DFT results

Tl<sub>3</sub>ClBr<sub>2</sub>(100) slab [No. 71], 11.5 Å film | mTASK | electron affinity: 1.22 eV
Al<sub>5</sub>P<sub>3</sub>Sb<sub>2</sub>(100) slab [No. 44], 6.1 Å film | r2SCAN+rVV10 | electron affinity: 5.07 eV
CaFAt, lutetium on the calcium site (Lu<sub>Ca</sub>) in a sheet, 1 in 8 | HSE06 (remark: doubtful) | electron affinity: 2.28 eV
InAgBaP<sub>2</sub>(001) slab [No. 12], 9.1 Å film | vdW-DF-C09 | electron affinity: 2.30 eV